Simulation summary

compound & space group & system & theory & result \\
\hline
BaNiP2O7 & P-1 & - & r²SCAN+U & mean force-constant self-term for Ba 95 N/m; mean force-constant self-term for Ni 200 N/m; mean force-constant self-term for P 1016 N/m; mean force-constant self-term for O 354 N/m \\
K$_2$Zn$_2$Be$_2$Si$_3$O$_{11}$ & #74 & absolute temperature 600 K & r²SCAN & lattice thermal conductivity κ$_L$ in the a direction 2.0 W/(m K); lattice thermal conductivity along [010] 1.8 W/(m K); lattice thermal conductivity κ$_l$ in the c direction 1.3 W/(m K) \\